Calculated properties

Compound & Space group & Case & Method & Remark & Result \\
\hline
AsCd4ISe2 & I-42m & Va_I^{0} defect, 32-atom supercell, referenced to the pure elements & r2SCAN+D3(BJ)-ATM & doubtful: it includes the strain energy of another functional's geometry & energy of formation 3.51 eV \\
Sc3Sb2S & P-3m1 & neutral Sb-on-Sc antisite (next to 6 Sb), 24-atom cell, from the pure elements & mBEEF & doubtful: it includes the strain energy of another functional's geometry & energy of formation 3.20 eV \\
HfS2Se2Ti & P2/m & Al_Ti defect, on 1 of 4 sublattice sites & DFT-LDA & - & DOS within ~0.4 eV of EF 0.223 states/eV per atom \\
Ta2W & I4/mmm & (001) face, 14.6 Å thick & r2SCAN meta-GGA & - & mean distance to the closest neighbouring atom 2.747 Å; film thickness measured between the outermost atomic centers 12.74 Å; shortest interatomic contact 2.695 Å \\
orthorhombic Ba2O4Si & - & Sr_Ba defect (7-fold site), on 1 of 8 sublattice sites & MACE-MPA-0 (machine-learned potential) & - & ΔE_sub -0.25 eV \\
C2TaV2 & R-3m & - & HSE06 hybrid DFT & - & DOS within ~0.4 eV of EF 0.387 states/eV per atom \\
Au3Cu2 & C2/m & - & BEEF-vdW & doubtful: it includes the strain energy of another functional's geometry & formation enthalpy 0.01 eV atom⁻¹ \\
CoCu2 & I4/mmm & (001) surface, 22.0 Å film & DFT (PBEsol) & - & WF 4.71 eV \\